Simulation summary

Task: estimate the LAK on r2SCAN geometries result for an In atom (bonded to 5 O; 3.87 Å from the defect) at interstitial H (charge -1; as H on metal; nearest metals Zn at 1.7 Å, In at 1.9 Å, Zn at 2.5 Å, Ga at 2.9 Å and In at 3.2 Å) in a-In–Ga–Zn–O with cation ratio In:Ga:Zn = 5:1:3 (remark: such values missed their lab check, which had only other elements; a learned potential made the glass; usually not the lowest form at this charge).
Answer: quadrupole coupling C_Q of ¹¹⁵In 244 MHz

Task: estimate the optB88-vdW//rev-vdW-DF2 result for the surface reaction HfBr(ads) → Hf(ads) + Br(ads) on Hf/N-terminated HfN(100) (remark: the same calculation in rev-vdW-DF2 missed its lab check).
Answer: activation barrier from the adsorbed reactant 0.58 eV

Task: estimate the HSE06 ΔSCF on r2SCAN geometries result for an O atom (neighbours In at 2.09 Å (which has 5 O), In at 2.10 Å (5 O), In at 2.23 Å (6 O); 2.7 Å from the defect) at an O vacancy holding one H (charge +1; as H on metal; the missing O was bonded to 2 In and 1 Ga; nearest metals Ga at 2.0 Å, In at 2.1 Å, In at 2.2 Å, In at 3.4 Å and In at 3.6 Å) in amorphous ternary oxide containing indium and gallium in a mole ratio of 2 to 1 (remark: not checked against measurements; a learned potential made the glass; includes a lasting rearrangement of the glass; without the cell's charged background, about 0.2 eV higher per unit of positive charge).
Answer: core-level O 1s binding-energy shift (relative to its element's mean in the defect-free film) -0.25 eV

Task: estimate the HSE result for Ga on Si's site next to Sc on Si's site in 4H-SiC (space group P63mc) (4H polytype, charge -1, spin 1/2, on the hexagonal site of Si and the quasi-cubic site of Si, about Cs symmetry, nucleus: Ga with 4 C at 1.98 to 2.00 Å, part of the defect, 2.0 Å from the atom with the most spin) (remark: the isotropic part lacks core polarization).
Answer: principal ⁶⁹Ga hyperfine value (smallest in size) -79.9 MHz, principal ⁶⁹Ga hyperfine value (middle in size) -91.1 MHz and principal ⁶⁹Ga hyperfine value (largest in size) -94.6 MHz

Q: What does r²SCAN give for cleavage along the (01-12) plane of tantalum mononitride (space group P-6m2) (WC structure, interlayer spacing of 0.42 Å at the cleavage plane before separation, one face N-terminated and the other Ta-terminated) (remark: r2SCAN probably overstates the clean faces' magnetism)?
A: The traction (at a rigid opening of 1.05 Å) is 46.7 GPa, the traction (at a rigid opening of 1.4 Å) is 24.4 GPa, the traction (at a rigid opening of 1.9 Å) is 10.7 GPa, the traction (at a rigid opening of 2.6 Å) is 4.32 GPa and the traction (at a rigid opening of 3.6 Å) is 1.15 GPa.

Q: What does HSE06 on r2SCAN geometries give for an O atom (bonded to 2 In, 1 Ga and 1 Zn; to 1 In, 2 Ga and 1 Zn without the defect; 2.05 Å from the defect) at an O vacancy with one H 6.8 Å away (charge +1; as H on metal; the missing O was bonded to 2 In, 1 Ga and 1 Zn; the metals nearest to the vacant site are Zn at 1.9 Å, In at 1.9 Å, Ga at 2.3 Å, In at 2.5 Å and In at 3.4 Å) in amorphous In-Ga-Zn oxide (In:Ga:Zn = 3:2:1) (remark: such values missed their lab check; a learned potential made the glass; includes a lasting rearrangement of the glass)?
A: The quadrupole coupling C_Q of ¹⁷O is 1.57 MHz.

Task: estimate the rev-vdW-DF2//r2SCAN+rVV10 result for the etch step (*Si)2(*SiCl)SiCl → the surface without it + SiCl2(g) (SiCl2 leaving, with its neighbour's Cl; doped with As; As in place of a subsurface Si, two bonds from the site) on silicon (100) surface in the 2×1 reconstruction with one chlorine atom at each end of every dimer (lateral cell size: 1.18 nm²) (remark: r2SCAN+rVV10 missed its lab check on desorption; a state is metallic, and so sensitive to the k-mesh; for the first to leave a perfect terrace; for very heavy doping, and the dopant's effect is uncertain by about 0.1 eV).
Answer: reaction energy (to the separated products) 4.32 eV

Q: What does HSE06 on r2SCAN geometries give for a Zn atom (bonded to 4 O; 2.47 Å from the defect) at interstitial H (charge +1; as a hydroxyl; nearest metals Ga at 2.4 Å, Ga at 2.5 Å, Zn at 2.5 Å, Ga at 2.6 Å and Ga at 3.4 Å) in amorphous ternary oxide containing gallium and zinc in a mole ratio of 2 to 1 (remark: such values missed their lab check; a learned potential made the glass; includes a lasting rearrangement of the glass)?
A: The quadrupole coupling C_Q of ⁶⁷Zn is -17.5 MHz.

Task: estimate the r2SCAN+rVV10 result for the reaction SiH(NMe2)3 → SiH(NMe2)2* + NMe2* (dissociative adsorption) on InGaZnO4 (amorphous, bare surface) (computational cell spanning 1.16 nm^2) (remark: includes a rearrangement of the surface; one patch of a glass that a learned potential made).
Answer: zero-point correction to the adsorption energy before reaction 0.04 eV

Task: estimate the PBEsol ΔSCF on r2SCAN+rVV10 geometries result for a surface Hf atom (bonded to 5 O and F, and to C of the adsorbate; 3.3 Å below the adsorbate-free surface's top heavy atom) beside intact adsorbed GaMe3 on HfO2 (amorphous, 6.7 surface F per nm²) (θ = 0.84 nm⁻²) (remark: its lab check passed, but had no case like this; one small patch, and a learned potential made the glass; the surface is metastable, as it has a lower form; less sure for a transition metal in a compound).
Answer: core-level Hf 4f7/2 binding-energy shift (relative to the substrate's own line) 0.70 eV

Task: estimate the optB88-vdW on rev-vdW-DF2 geometries result for an ordered monolayer of the thiol C7H8S (R-SH → RS* + H*, R = benzyl, H* on a surface anion) on clean rutile TiO2(110) (remark: not checked against measurements; sensitive to the slab's thickness; a small difference, which magnifies errors; at one density or more, protons moved, so the layer isn't quite the equation's product).
Answer: reaction energy per added molecule (on going from 2.61 to 3.49 per nm², negative if favourable) -1.9 eV

Q: What does r2SCAN+rVV10 give for the band of the antisymmetric C-H stretch of CH3 bonded to N (the highest in wavenumber of 3 such; one mode per cell) at the reacting site before the step O-H* + (O)2Hf(NEtMe)2* → (O)3Hf(NEtMe)* + HNEtMe (earlier: Hf(NEtMe)4 binds at O-H and loses NEtMe as HNEtMe, then the grafted group loses NEtMe as HNEtMe to another O-H) on amorphous SiO2 with 4.1 OH/nm² (slab model with a cell area of 1.5 nm²) (remark: not checked against measurements; one small patch, and a learned potential made the glass)?
A: The infrared intensity (per cell, field normal to the surface) is 3.2 km/mol.

Q: What does HSE06 on r2SCAN geometries give for an O atom (neighbours Ga at 1.86 Å (which has 5 O), Ga at 1.86 Å (3 O), Zn at 1.99 Å (5 O); 3.25 Å from the defect) at an O vacancy (charge +1; the missing O was bonded to 3 Ga; nearest metals Ga at 1.9 Å, Ga at 2.1 Å, Ga at 2.9 Å, Ga at 3.0 Å and Zn at 3.5 Å) in amorphous ternary oxide containing gallium and zinc in a mole ratio of 5 to 1 (remark: a learned potential made the glass; this form is never the stable one in HSE06)?
A: The net s spin on the atom (in its PAW sphere) is 0.004 electrons and the net p spin on the atom (in its PAW sphere) is 0.039 electrons.

Task: estimate the r²SCAN result for an In atom (bonded to 5 O; 2.98 Å from the defect) at an O vacancy holding two H (charge +2; as one H on metal and a hydroxyl; the missing O was bonded to 1 In and 3 Zn; nearest metals In at 1.9 Å, Zn at 2.2 Å, Zn at 2.2 Å, Zn at 2.3 Å and In at 3.3 Å) in amorphous In-Zn oxide (In:Zn = 1:3) (remark: not checked against measurements; a learned potential made the glass; without the cell's charged background, about 0.2 eV higher per unit of positive charge; with the core hole its sign may differ).
Answer: initial-state In 1s binding-energy shift (relative to its element's mean in the defect-free film) 0.43 eV and initial-state In 1s binding-energy shift (relative to the same atom without the defect) 0.02 eV

Q: What does HSE06-D3(BJ) on r2SCAN+rVV10 geometries give for one Se atom on free-standing pristine monolayer 1H-WS2 (remark: barely checked against measurements)?
A: The binding energy (at its deepest site, against the free atom, positive if bound) is 1.46 eV.

Q: What does LAK on r2SCAN geometries give for an O atom (neighbours Zn at 1.97 Å (which has 4 O), In at 2.10 Å (5 O), Zn at 2.10 Å (4 O), In at 2.33 Å (6 O); 1.61 Å from the defect) at an O vacancy (charge +2; the missing O was bonded to 1 In and 2 Zn; nearest metals Zn at 2.0 Å, Zn at 2.1 Å, In at 2.3 Å, Zn at 3.2 Å and In at 3.6 Å) in amorphous In-Zn oxide (In:Zn = 5:1) (remark: such values missed their lab check; a learned potential made the glass; the sign means little, as η is near 1)?
A: The quadrupole coupling C_Q of ¹⁷O is 2.44 MHz and the field-gradient asymmetry η is 0.83.